When Cd2PbS2Te in P3m1 is calculated with DFT-HSE06, the E_f is -0.55 eV per atom.

We ran DFT-PBEsol on NbAu in Pmma and found that its E_f is -0.16 eV per atom.

When ordered CsAlSe0.5S1.5 in Pm is calculated with rev-vdW-DF2, the E_f is -1.41 eV per atom.

We ran WC on ScSnIO6 in P312 (remark: doubtful: it relaxed to a cell whose proportions differ from the given one's by over 8%) and found that its E_f is -1.67 eV per atom.

When BaMg2O3 in P-3m1 is calculated with SevenNet-l3i5 (machine-learned potential), the E_f is -2.31 eV per atom.

When ordered TlAl0.5Ga0.5S2 in I-42m is calculated with DFT (LDA), the E_f is -0.76 eV per atom.

When VIr in Cmcm is calculated with PET-OMat-S (machine-learned potential), the E_f is -0.52 eV per atom.

We ran PBEsol+D3(BJ) on ordered Ga0.5Al0.5P in R3m and found that its E_f is -0.43 eV per atom.

When SrAg2Al in R-3m is calculated with DFT-r2SCAN, the E_f is -0.26 eV per atom.

We ran MACE-MPA-0 (machine-learned potential) on MnFeCo6B4 in Amm2 and found that its E_f is -0.28 eV per atom.

We ran vdW-DF3-opt2 on BaAuSn2Ge in I4mm and found that its E_f is -0.53 eV per atom.

When ordered In0.2Ga0.6Al0.2Sb in R3m is calculated with DFT-PBEsol, the E_f is -0.10 eV per atom.

When ordered NaAl0.5Ga0.5S2 in I-4 is calculated with PET-OMAD-S (machine-learned potential), the E_f is -1.09 eV per atom.

When ScAlTa2O8 in Imm2 is calculated with DFT-PBEsol, the E_f is -3.08 eV per atom.

When Ag4SnSb in P4mm is calculated with DFT (LDA), the E_f is 0.01 eV per atom.

When In3GaTe4 in R3m is calculated with MACE-MPA-0+D3(BJ) (machine-learned potential), the E_f is -0.28 eV per atom.

We ran DFT-HSE06 on YRh3P in I4mm and found that its E_f is -1.12 eV per atom.

When PdPtAu2Cu2In2 in C222 is calculated with DFT-PBEsol, the E_f is -0.24 eV per atom.

When SrNa6F8 in R-3 is calculated with r2SCAN+D3(BJ) (remark: doubtful: it includes the strain energy of another functional's geometry), the E_f is -3.14 eV per atom.

When HfTi2NbN4 in Pmm2 is calculated with DFT-PBEsol, the E_f is -1.68 eV per atom.

We ran DFT-PBEsol on Ti2TaVC4 in R-3m and found that its E_f is -0.79 eV per atom.

When ordered PbS0.2Se0.6Te0.2 in I4mm is calculated with DFT-r2SCAN, the E_f is -0.62 eV per atom.

We ran PBEsol+D3(BJ)-ATM on Mg2Sc2N2SO in I4/mmm and found that its E_f is -1.93 eV per atom.

We ran DFT-PBEsol on WNbZrSnS8 in P-1 and found that its E_f is -0.89 eV per atom.

We ran PET-MAD-S 1.6 (machine-learned potential) on NbRu7 in Fmm2 and found that its E_f is -0.10 eV per atom.

We ran RPA@r2SCAN on NaInRuH6 in P312 and found that its E_f is -0.06 eV per atom.

When Sr6SbAs2Br3 in C2/m is calculated with optB88-vdW, the E_f is -1.73 eV per atom.

When Lu2Sc4TaO12 in P1 is calculated with DFT-HSE06, the E_f is -3.41 eV per atom.

When ordered In0.5Ga0.5Bi in I-42d is calculated with DFT-HSE06 (remark: doubtful: it includes the strain energy of another functional's geometry), the E_f is -0.05 eV per atom.

When ordered ZnS0.25Se0.5Te0.25 in R3m is calculated with DFT-HSE06, the E_f is -0.80 eV per atom.

We ran MACE-MPA-0 (machine-learned potential) on PtTeO4 in I-4 and found that its E_f is -0.68 eV per atom.

When NaLi2Bi in R3m is calculated with SG4, the E_f is -0.39 eV per atom.